{"formula": "Sr₂CaZr₃N₆", "sg": "C2/m, no. 12", "xc": "HSE06 hybrid DFT", "calculated bandgap energy [eV]": 1.26}
{"formula": "ordered ScTe₀.₅S₀.₅", "sg": "R3m, no. 160", "xc": "r2SCAN+SOC", "ΔHf [eV/atom]": -1.74}